Calculated properties

LAK on r2SCAN geometries gives an In atom (bonded to 6 O; 3.91 Å from the defect) at interstitial H (charge +1; as a hydroxyl; nearest metals Ga at 2.6 Å, In at 2.6 Å, In at 2.8 Å, In at 3.0 Å and In at 3.3 Å) in In-Ga-Zn oxide (amorphous, 4:1:1 metal atomic ratio) (remark: such values missed their lab check, which had only other elements; a learned potential made the glass; the structure isn't a minimum in HSE06; includes a lasting rearrangement of the glass) a C_Q(¹¹⁵In) of 113 MHz.

r²SCAN gives an In atom (bonded to 5 O; 2.59 Å from the defect) at an O vacancy holding one H (charge -1; as H on metal; the missing O was bonded to 2 In and 1 Ga; nearest metals In at 1.6 Å, Ga at 1.8 Å, In at 2.2 Å, In at 3.5 Å and In at 3.5 Å) in a-In-Ga-O (cation ratio In:Ga = 2:1) (remark: such values missed their lab check, which had only other elements; a learned potential made the glass; it may ionize in a larger cell; metals trap two of the electrons, and in HSE06 such forms are almost never as stable as charge +1) a C_Q(¹¹⁵In) of -292 MHz and a quadrupolar asymmetry parameter ηQ of 0.61.

LAK on r2SCAN geometries gives an In atom (bonded to 5 O; to 6 O without the defect; 3.80 Å from the defect) at interstitial H (charge -1; as a hydroxyl; nearest metals Zn at 2.5 Å, In at 2.6 Å, In at 2.6 Å, Zn at 2.7 Å and In at 2.9 Å) in a-In-Zn-O (cation ratio In:Zn = 2:1) (remark: such values missed their lab check, which had only other elements; a learned potential made the glass; it may ionize in a larger cell; metals trap two of the electrons, and in HSE06 such forms are almost never as stable as charge +1; includes a lasting rearrangement of the glass) a C_Q(¹¹⁵In) of 180 MHz.

r²SCAN predicts that an In atom (bonded to 6 O; 3.96 Å from the defect) at interstitial H (charge -1; as H on metal; nearest metals In at 1.8 Å, Zn at 2.2 Å, In at 2.8 Å, In at 3.2 Å and In at 3.2 Å) in In-Ga-Zn oxide (amorphous, 10:1:1 metal atomic ratio) (remark: such values missed their lab check, which had only other elements; a learned potential made the glass; usually not the lowest form at this charge; includes a lasting rearrangement of the glass) has a C_Q(¹¹⁵In) of 268 MHz and a quadrupolar asymmetry parameter ηQ of 0.50.